Computed values

We ran MN15-L on BeHgSiSe₄ (I4̄) and found that its electron band mass is 0.21 m₀.
When Sc₂FeCo (P4/mmm) is calculated with rMS-RPBEl (remark: doubtful: it includes the strain energy of another functional's geometry), the formation energy is -0.11 eV per atom.
We ran LDA on Ti₃NbNi₂ (P4/mmm) and found that its volume is 13.8 A^3/atom.
When C₉H₁₁ClN₂O (P1̄) is calculated with SCAN+rVV10 (remark: doubtful), the directional harmonic mean hole mass ⟨1/mh*⟩⁻¹ is 1.906 m₀.
We ran PET-MAD-S 1.6 (machine-learned potential) on Sn₅C₃Ge₂ (P3m1) and found that its formation energy is 0.68 eV per atom.
When Ca₂GaTaO₆ (I4/m) is calculated with GGA-PBEsol, the lowest zone-center optical phonon frequency (negative if imaginary) is -129.0 cm-1, the mean electronic dielectric constant ε∞ is 4.566, the orientationally averaged refractive index in the long-wavelength limit is 2.137 and the refractive index difference ne − no is 0.033.
We ran SOGGA on C₂₂H₁₀Cl₄N₂ (P1̄) and found that its computed band gap Eg is 1.39 eV.
When Zn2GaPN4 (I-4) is calculated with GGA-PBEsol, the electron band mass is 0.30 m₀.